Simulation summary

* chlorinated monoclinic HfO2(-111), with 2.3 terminal Cl and 6.9 bridging Cl per nm², reaction Cl* + SiMe3(NMe2) → NMe2* + SiMe3Cl (SiMe3(NMe2) = (dimethylamino)trimethylsilane), 1.31 nm² cell: r²SCAN+rVV10 (remark: not checked against measurements; includes the strain of a crowded layer) E(adsorbed products) − E(separated reactants) 0.17 eV, ΔE_rxn (separated reactants → separated products) 0.55 eV, by-product desorption energy 0.38 eV
* the reaction Si2H6* → SiH3SiH2* + H* on Mo(110) precovered with 1.7 (CH3)3CN per nm², 1.75 nm² cell: rev-vdW-DF2 (remark: not checked against measurements; an adsorbed state may be short-lived; only a state on top of the layer, and a chemisorbed one may have been missed; it may split as it lands) reaction energy with each species adsorbed separately -2.96 eV
* reaction Ti(CH3CH(CH2)CH3)(CH3)Cl2* + H* → Ti(CH3)Cl2* + CH3CH(CH3)CH3* on Al-terminated γ-TiAl(110): r²SCAN+rVV10//rev-vdW-DF2 (remark: this method puts whole depositions too far uphill; the energy of spin polarization is rev-vdW-DF2's; the slab's lower magnetic state isn't used) reaction energy with each species adsorbed separately 0.17 eV
* surface reaction Al(C2H5)Cl2_ads → Al(C2H5)Cl_ads + Cl_ads on RhAl(110), Al/Rh termination: rev-vdW-DF2 (remark: this method puts whole depositions too far uphill) reaction energy with each species adsorbed separately -0.04 eV
* Si(100)-(2×1), with one H on each dimer atom, reaction Si2H6 → SiH2(SiH3)* + H* (opening one of the surface's Si-Si bonds), 1.18 nm² cell: HSE06-D3(BJ)//r²SCAN+rVV10 (remark: not checked against measurements) E(adsorbed products) − E(separated reactants) -0.54 eV
* BF* dissociation to B* and F* on the Rh(211) surface: r²SCAN+rVV10//rev-vdW-DF2 (remark: not checked against measurements; the slab's lower magnetic state isn't used) reaction energy with each species adsorbed separately 0.68 eV
* cleavage of oxygen from surface-bound CH3C(CH3)O, with CH3CCH3 and O both staying adsorbed, on C54-TiSi2(111) terminated by silicon: rev-vdW-DF2 (remark: not checked against measurements) reaction energy with each species adsorbed separately -0.52 eV
* dissociation of Mo(NH2)Br4* into MoBr4* and NH2* on Mo/N-terminated β-Mo2N(001): optB88-vdW//rev-vdW-DF2 (remark: this method puts whole depositions too far uphill) reaction energy with each species adsorbed separately -0.51 eV
* opening of the adsorbed cyclo[C(CHCH3)CHCHCHCH] ring into CH3CHC(CH)CHCHCH* on Si-terminated CoSi2(111): r²SCAN+rVV10//rev-vdW-DF2 (remark: not checked against measurements) reaction energy with each species adsorbed separately 0.12 eV
* dissociation of adsorbed CH3CHC(O)CHCHCHCH into adsorbed CH2CHC(O)CHCHCHCH and H on Ni(111): RPBE//rev-vdW-DF2 (remark: not checked against measurements; close to its periodic image, so may depend on the cell's size) reaction energy with each species adsorbed separately 0.02 eV
* F–H bond cleavage in adsorbed HF, leaving F* and H*, on Mo3Si(110) with Si termination: rev-vdW-DF2 (remark: not checked against measurements) reaction energy with each species adsorbed separately -1.04 eV
* GaN(0001) with a mixed termination of 75% Ga–OH and 25% Ga–H2O, etch step *Ga + *OH + HF(g) + H2O(g) → *Ga-F + H2O(g) + H2O(g) (HF turning OH into H2O, with H2O as the proton's relay), 1.05 nm² cell: rev-vdW-DF2//r²SCAN+rVV10 (remark: not checked against measurements; the polar slab has an unscreened field; the surface is metastable, as it has a lower form) ΔE_rxn (separated reactants → separated products) -0.22 eV, overall reaction energy at the most favorable site found, separated reactants to separated products -0.33 eV, reaction energy before product desorption, relative to the separated reactants -0.78 eV, combined desorption energy of the two gas-phase products 0.56 eV
* densified amorphous SiO2, reaction Si-O + HF → Si-F + H-O of one molecule with one Si-O bond, mean over 3 typical bonds: r²SCAN on r²SCAN+rVV10 geometries (remark: the same calculation in r2SCAN+rVV10 missed its lab check on reaction energies; the glass is a bond-switching model; at some sites the attacked bond doesn't fully break) energy of the product minus that of the free molecule plus the empty glass 0.57 eV
* amorphous Al2O3 with 7.2 OH per nm², reaction O-H* + BCl3 → O-BCl2* + HCl, 1.11 nm² cell: HSE06-D3(BJ)//r²SCAN+rVV10 (remark: not checked against measurements; one patch of a glass that a learned potential made; other bonds change too; the slab has a lower form) E(adsorbed products) − E(separated reactants) -1.75 eV, ΔE_rxn (separated reactants → separated products) -1.20 eV, by-product desorption energy 0.54 eV
* surface reaction SiCl2CH2CHCH2_ads → SiClCH2CHCH2_ads + Cl_ads on NiSi(111), Ni/Si termination: r²SCAN+rVV10//rev-vdW-DF2 (remark: not checked against measurements; the surface itself rearranges) reaction energy with each species adsorbed separately -0.68 eV
* organosilicate glass (SiCOH) with 25% of the bridging O atoms replaced by CH2 (Si32C16O48H32 supercell), reaction Si-C + NH3 → Si-NH2 + H-C of one molecule with one Si-C bond, mean over 3 typical bonds: r²SCAN on r²SCAN+rVV10 geometries (remark: the same calculation in r2SCAN+rVV10 missed its lab check on reaction energies; the glass is a bond-switching model) energy of the product minus that of the free molecule plus the empty glass 0.41 eV
* amorphous GeS2, reaction S-S + HF → S-F + H-S of one molecule with one S-S bond, lowest found in a search over such bonds: PBE0-D3(BJ) on r²SCAN+rVV10 geometries (remark: the same calculation in r2SCAN+rVV10 missed its lab check on reaction energies; a learned potential made the glass) energy of the product minus that of the free molecule plus the empty glass 1.01 eV
* Al(CH3)Cl2* → AlCl2* + CH3* on Al/Ir-terminated IrAl(110): rev-vdW-DF2 (remark: this method puts whole depositions too far uphill) reaction energy with each species adsorbed separately -0.18 eV
* decomposition of surface-bound RuH2(PF3)4 to RuH2(PF3)3* and PF3* on Ru/Si-terminated CsCl-type RuSi (110): r²SCAN+rVV10//rev-vdW-DF2 (remark: this method puts whole depositions too far uphill) reaction energy with each species adsorbed separately -2.22 eV
* dissociation of adsorbed CH3NHCH2 into adsorbed CH3NHCH and H on W(110): rev-vdW-DF2 (remark: not checked against measurements) reaction energy with each species adsorbed separately -0.44 eV
* CH3CH(CH2)CH3* → CH3C(CH2)CH3* + H* on the Al-terminated RuAl(100) surface: RPBE//rev-vdW-DF2 (remark: not checked against measurements) reaction energy with each species adsorbed separately 0.59 eV
* reaction HCl* + O* → OH* + Cl* on Al-terminated θ-CuAl2(001): r²SCAN+rVV10//rev-vdW-DF2 (remark: not checked against measurements) reaction energy with each species adsorbed separately -0.94 eV
* fluorosilicate glass (SiOF) with 7 atomic percent fluorine (model composition Si36F8O68), reaction Si-F + NH3 → Si-NH2 + HF of one molecule with one Si-F bond, at one 1.58 Å bond picked as typical, with the attacked Si bonded to F at 1.58, O at 1.61, O at 1.61 and O at 1.61 Å, and the leaving F to 1 Si: r²SCAN on r²SCAN+rVV10 geometries (remark: the same calculation in r2SCAN+rVV10 missed its lab check on reaction energies; the glass is a bond-switching model) E(reacted glass) + E(gas-phase by-product) − E(pristine glass) − E(gas-phase reactant) 0.85 eV
* the reaction Ti(N(CH3)2)2Cl2* + AlI2* → Ti(N(CH3)2)2Cl* + AlClI2* on Al-terminated Al3Ti(110): RPBE//rev-vdW-DF2 (remark: this method puts whole depositions too far uphill) reaction energy with each species adsorbed separately -0.17 eV